Calculated properties

PET-OMAD-S (machine-learned potential) predicts that CuAu-I Al₀.₅Ga₀.₅As has a vt (polycrystal) of 2.865 km s⁻¹ and an elastic-constant Debye temperature TD of 334.2 K.

DFT-PBEsol predicts that rhombohedral perovskite NbKO₃ (remark: doubtful) has a harmonic mean of the directional hole effective masses of 1.560 m₀.